Calculated properties

According to r2SCAN meta-GGA, the point defect $\mathrm{Nb_{Ta}}$ (site 2 of 3) in Li$_2$Ta$_3$N$_5$ [C2/m] (16.7% Nb doping) has an a-axis lattice constant of 9.827 Å, a lattice parameter b of 4.198 Å, a unit cell dimension c of 9.645 Å, a ⟨d$_{NN}$⟩ (dopant site, 6-fold coordination) of 2.175 Å and a ΔV$_{atom}$/V$_{atom}$ of 0.290 %.
According to TM, Pb substituting for Ga in Sc2ZnGa [P4/mmm] (1 in 8) has an average DOS within approximately ±0.4 eV of the Fermi level of 0.613 states/eV per atom.
At the HSE06 hybrid DFT level, the (100) facet of Pd$_3$S [Cmcm] (7.3 Å thick layer) shows an electron work function of 4.2 eV.
At the HSE12s level, a (101) film of FePt4Pd (about 11 Å thick, with Co for the outermost Pt) shows an average DOS within approximately ±0.2 eV of the Fermi level of 0.384 states/eV per atom, a degree of spin polarisation around E$_F$ of -29.37 % and a largest single-site spin moment (m$_{max}$) of 3.679 μ_B.
According to vdW-DF2, the neutral point defect $\mathrm{Ca_{Zn}}$ in Ca$_2$Ni$_2$Zn [Immm] (supercell size: 40 atoms, reference: pure elements) (remark: doubtful: it includes the strain energy of another functional's geometry) has a formation enthalpy of 1.8 eV.
According to MACE-MPA-0 (machine-learned potential), GaBAl6N4As4 [P1] (remark: doubtful: it relaxed to a cell whose proportions differ from the given one's by over 8%) has a V/N of 15 A^3/atom.
At the DFT (PBEsol) level, NaLiTiF$_6$ [P312] shows a B$_0$ of 53 GPa.
According to mBEEF, Sn substituting for Cu (site 1 of 2) in Cu3PS4 [Pmn21] (1 in 12) (remark: doubtful: it includes the strain energy of another functional's geometry) has a substitutional energy of 2.4 eV.
At the r2SCAN meta-GGA level, the (100) facet of LaCo$_2$P$_2$ [P4/nmm] (6.0 Å thick layer) (remark: doubtful) shows an electron work function of 3.7 eV.
At the DFT (PBEsol) level, the (100) facet of Cs$_3$AuGe$_4$ [Pmmn] (7.1 Å thick layer) shows an electron affinity of 1.6 eV.
According to DFT (PBEsol), the (101) surface of Nb4WSi3 [I4/mcm] (4.5 Å film) has a surface formation energy of 2.5 J m-2.
At the optB86b-vdW level, a sheet of MgI$_2$ [P3m1] (N = 4 layers) shows an ionization potential of 6.5 eV.
According to PET-OMAD-S (machine-learned potential), CaAuCuGe$_2$ [I$\bar{4}$m2] has a C44 of 6.73 GPa, a VRH Poisson's ratio of 0.411, a polycrystalline longitudinal sound velocity of 3.551 km s⁻¹, an isotropic aggregate V$_S$ of 1.383 km s⁻¹ and a θ$_D$^el of 176.5 K.
According to r2SCAN meta-GGA, the (100) facet of Ag$_2$Al [C2/c] (14.2 Å thick layer) has an average DOS within approximately ±0.2 eV of the Fermi level of 0.283 states/eV per atom.
At the HISS level, ordered Cd$_{0.875}$Zn$_{0.125}$Se$_{0.625}$Te$_{0.375}$ [P3m1] shows a calculated width of the largest electronic gap close to E$_F$ of 1.273 eV and a calculated electronic gap between occupied and empty levels of 1.273 eV.
At the DFT (PBEsol) level, the (010) facet of Zr$_2$Ta$_3$Ge$_4$ [P2$_1$/c] (6.9 Å thick layer) shows an electron work function of 3.7 eV.